DFT results

DFT (r2SCAN) run on HfZr [P-6m2] finished: shear modulus G = 53 GPa, modulus of elasticity = 135 GPa